Calculated properties

## intermetallic SmCu2Sn2 in P4/nmm
r2SCAN results
remark: 4f levels left out
calculated band gap with spin-orbit coupling: 0.00 eV

## uranium palladium silicide (UPdSi) in Pnma
r2SCAN results
calculated band gap with spin-orbit coupling: 0.00 eV

## ScHf2Ni9 in R-3m
r2SCAN results
calculated band gap with spin-orbit coupling: 0.00 eV

## SrTaTeO6 in P-31c
r2SCAN results
calculated band gap with spin-orbit coupling: 0.00 eV

## Ba6CuAu in P-31c
r2SCAN results
calculated band gap with spin-orbit coupling: 0.00 eV

## intermetallic Ac2Au3Al4Sn in P-4m2
r2SCAN results
calculated band gap with spin-orbit coupling: 0.00 eV

## intermetallic Ta14WSn in Cmmm
r2SCAN results
calculated band gap with spin-orbit coupling: 0.00 eV

## Ba3Cu2Sb4 in C2/m
HSE06 results
calculated band gap with spin-orbit coupling: 0.19 eV

## intermetallic Pt2AuZn6 in Immm
r2SCAN results
calculated band gap with spin-orbit coupling: 0.00 eV

## PdPt4Ag in P4/mmm
r2SCAN results
calculated band gap with spin-orbit coupling: 0.00 eV

## Y8SiTe4S3 in R-3m
r2SCAN+rVV10 results
calculated band gap with spin-orbit coupling: 0.00 eV

## lanthanum platinum germanide (LaPt2Ge) in Pnma
r2SCAN results
calculated band gap with spin-orbit coupling: 0.00 eV